DFT results

half-Heusler ZrCoBi
functional: r2SCAN meta-GGA
bulk elastic modulus: 131 GPa

antifluorite Li2Te
functional: r2SCAN meta-GGA
bulk elastic modulus: 27 GPa

Na2Cd3SnO6 (Fddd)
functional: r2SCAN meta-GGA
bulk elastic modulus: 116 GPa

La2AlI3 (P-3m1)
functional: r2SCAN meta-GGA
bulk elastic modulus: 16 GPa

Ni9In6Ga2Sn (P6/mmm)
functional: r2SCAN meta-GGA
bulk elastic modulus: 123 GPa

LiNiO2 (P21/c)
functional: r²SCAN+U
bulk elastic modulus: 137 GPa

ordered W0.5Mo0.5AlB (Amm2)
functional: r2SCAN meta-GGA
bulk elastic modulus: 235 GPa

ZnAlON (Pca21)
functional: r2SCAN meta-GGA
bulk elastic modulus: 177 GPa